Computed values

Crystal  Symmetry  System  Functional  Remark  Result  lab value
Ti2TaSb  #123  (110) facet, film 7.3 angstroms in thickness  DFT (PBEsol)  -  surface energy 1.64 J/m2  -
TiRh5Ga4  #123  -  PET-OMAD-S (machine-learned potential)  -  volume 13.6 Å³/atom  -
Cr3GaC  #63  -  DFT (PBEsol)  doubtful  net moment 0.11 μB/atom  -
tungsten(IV) chloride (WCl4)  #12  neutral tungsten vacancy defect, 40-atom host supercell  MS-B86bl  doubtful  net spin moment of the cell 0.323 μB; largest spin moment on one atom 0.081 μB  -
ScHfIrPd  #216  (110) facet, film 6.9 angstroms in thickness  HISS+SOC  -  work function 4.00 eV  -
perovskite bismuth indate  #33  -  DFT (PBEsol)  -  median energy of the optical transitions 5.660 eV  -
Y3Rh2Au3  -  (10-10) slab, thickness: approx. 12 Å, indexing: ordered cell, substitution: Pd for outermost Rh  HSE06 hybrid DFT  -  work function 3.37 eV  -
Cd5Zn2STe6  #1  neutral sulfur self-interstitial, 28-atom supercell, elemental reference states  DFT (PBEsol)  -  defect formation energy 0.81 eV  -
IrRhNi2Al4  P4/mmm  (110) surface, 4.1 Å film  r2SCAN meta-GGA  doubtful  density of states within about 0.2 eV of the Fermi level 0.480 states/eV per atom  -
BaSO4  Pnma  -  MACE-MPA-0 (machine-learned potential)  -  energy of formation -2.42 eV/atom  formation enthalpy -1464.4 kJ/mol (298 K)
SrMg2As2  #164  (11-20) facet, film 17.6 angstroms in thickness  HSE06 hybrid DFT  -  mean distance to the nearest neighbour 2.748 Å; distance between the film's outermost nuclei 15.54 Å; shortest distance between two atoms 2.605 Å  -
RbUAuTe3  #63  -  r2SCAN meta-GGA  -  density of states within about 0.4 eV of the Fermi level 0.316 states/eV per atom; spin polarisation near the Fermi level 88.89 %; largest spin moment on one atom 2.219 μB  -